Simulation summary

1. orthorhombic BNi₂Pd (Cmcm): r²SCAN magnitude of the Pd quadrupole coupling constant 17.8 MHz, max. NQR freq. (Pd) 5.15 MHz, B-site Vzz 0.47 ×10²¹ V/m², EFG asymmetry (B) 0.87, magnitude of the B quadrupole coupling constant 0.464 MHz, max. NQR freq. (B) 0.259 MHz
2. tetragonal GeIrLaSi₂ (I4mm): r²SCAN magnitude of the Ge quadrupole coupling constant 38.6 MHz, max. NQR freq. (Ge) 6.43 MHz, Si-site Vzz 6.38 ×10²¹ V/m², EFG asymmetry (Si) 0.28
3. tetragonal BaMgSr (I4mm): r²SCAN magnitude of the Sr quadrupole coupling constant 8.38 MHz, max. NQR freq. (Sr) 1.40 MHz, Mg-site Vzz 0.20 ×10²¹ V/m², EFG asymmetry (Mg) 0.00, magnitude of the Mg quadrupole coupling constant 0.981 MHz, max. NQR freq. (Mg) 0.294 MHz
4. rhombohedral AsCdGaS (R3m): r²SCAN magnitude of the S quadrupole coupling constant 7.78 MHz, max. NQR freq. (S) 3.89 MHz
5. monoclinic ordered AuIn₀.₅Ga₀.₅ (C2/m): r²SCAN magnitude of the Ga quadrupole coupling constant 9.62 MHz, max. NQR freq. (Ga) 4.86 MHz
6. orthorhombic Ga₃Zn₂Zr (Cmmm): r²SCAN magnitude of the Zn quadrupole coupling constant 3.89 MHz, max. NQR freq. (Zn) 1.06 MHz
7. tetragonal Ga₃Ir₄MgSr₂ (P-4m2): r²SCAN magnitude of the Mg quadrupole coupling constant 1.16 MHz, max. NQR freq. (Mg) 0.349 MHz
8. monoclinic Cu₂RuY₈ (C2/m): r²SCAN magnitude of the Cu quadrupole coupling constant 20.8 MHz, max. NQR freq. (Cu) 10.7 MHz
9. La3NiAl (P42/mnm): r²SCAN magnitude of the Al quadrupole coupling constant 2.71 MHz, max. NQR freq. (Al) 0.812 MHz
10. SrCoO3 (C2/c): r²SCAN+U magnitude of the Co quadrupole coupling constant 139 MHz, max. NQR freq. (Co) 29.7 MHz
11. Sr2Zn15Al2 (R-3m): r²SCAN magnitude of the Al quadrupole coupling constant 6.93 MHz, max. NQR freq. (Al) 2.08 MHz
12. tetragonal ordered HfNiCuIn₀.₅Al₀.₅ (P-4m2): r²SCAN magnitude of the Cu quadrupole coupling constant 5.97 MHz, max. NQR freq. (Cu) 3.12 MHz, In-site Vzz -0.01 ×10²¹ V/m², Al-site Vzz 0.13 ×10²¹ V/m², EFG asymmetry (Al) 0.00, magnitude of the Al quadrupole coupling constant 0.453 MHz